Formula	Symmetry	Theory	Elastic modulus C$_{44}$ [GPa]	Hill-averaged Poisson ratio
Hf2Ta2NbC5	R-3m	PET-OMAD-S (machine-learned potential)	206.4	0.240